Calculated properties

scheelite-type LuAsO4 by r2SCAN -> magnetic moment 0.0 μB per atom
Ba4Y3F17 in R-3, #148 by r2SCAN -> magnetic moment 0.0 μB per atom
CsBa14GdNi16O32 in Pm, #6 by r2SCAN+U (remark: the magnetic order is undecided) -> magnetic moment 0.1 μB per atom
Ni2InRhO6 in R3 by r2SCAN -> magnetic moment 0.2 μB per atom
MgInAsTe in R3m, #160 by r2SCAN -> magnetic moment 0.0 μB per atom
Cs2Li4SrGe24P24 in P4/m, #83 by r2SCAN+rVV10 -> magnetic moment 0.0 μB per atom
Ir4GaB3 in Pmmm, #47 by r2SCAN -> magnetic moment 0.0 μB per atom
Ge2As4S9F2 in C2/m, #12 by HSE06+D3 -> magnetic moment 0.0 μB per atom
Ti4N3 in Cmmm, #65 by r2SCAN -> magnetic moment 0.0 μB per atom
Pd5AgAu3In in P4/nmm, #129 by r2SCAN -> magnetic moment 0.0 μB per atom
TiMn2Co4Sb3 in I-4m2, #119 by r2SCAN (remark: the magnetic order is undecided) -> magnetic moment 0.9 μB per atom
Cu5Hg2BeGe2Te10 in I-4, #82 by r2SCAN -> magnetic moment 0.0 μB per atom
Ti12Ga4Sn3C8 in R3m, #160 by PBEsol -> magnetic moment 0.0 μB per atom
Al3SbTe3 in P63mc, #186 by r2SCAN+rVV10 -> magnetic moment 0.0 μB per atom
Ti5C4O2 in C2/m, #12 by r2SCAN -> magnetic moment 0.0 μB per atom
Ag2GeBr4 in Cm, #8 by HSE06 -> magnetic moment 0.0 μB per atom
KSc4B6O2 in P-3m1, #164 by r2SCAN -> magnetic moment 0.0 μB per atom
YSc3O6 in Ia-3 by HSEsol -> magnetic moment 0.0 μB per atom
Hf5BN3 in R-3m, #166 by r2SCAN (remark: the magnetic order is undecided) -> magnetic moment 0.0 μB per atom
half-Heusler TiNiSn in F-43m by r2SCAN -> magnetic moment 0.0 μB per atom
Mg4InAsTe4 in Cmc21, #36 by HSE06 -> magnetic moment 0.0 μB per atom
CdZn3O4 in Pmn21, #31 by r2SCAN -> magnetic moment 0.0 μB per atom
Hf3Nb2Sb3 in C2/m, #12 by r2SCAN -> magnetic moment 0.0 μB per atom
Ti3TaVO11 in P21/m, #11 by r2SCAN+rVV10 -> magnetic moment 0.0 μB per atom